First-principles data

According to HSE06-D3(BJ)//r2SCAN+rVV10, the reaction O-AlH2(NMe3)* + NH3 → O-AlH(NH2)(NMe3)* + H2 (co-reactant's ligand exchange; following O-H* + AlH3(NMe3) → O-AlH2(NMe3)* + H2; the grafted Al is bonded to one O of the surface) on α-cristobalite SiO₂(101) surface with 4.9 single silanol groups/nm² (simulation box cross-sectional area: 1.63 nm2) has a calculated gap of the thin slab with its surface states (before the step) of 6.48 eV, a highest occupied level of the slab (before the step, relative to vacuum) of -7.30 eV, a lowest unoccupied level of the slab (before the step, relative to vacuum) of -0.82 eV, a calculated gap of the thin slab with its surface states (at the transition state) of 5.62 eV, a calculated gap of the thin slab with its surface states (after the step, with any gaseous product gone) of 6.12 eV and a highest occupied level of the slab (after the step, with any gaseous product gone, relative to vacuum) of -6.84 eV.